Simulation summary

| Crystal | Space group | Method | net magnetic moment μ [μB/atom] |
|---|---|---|---|
| AgBi₂O₄Rb | No. 12 | DFT-r2SCAN | 0.00 |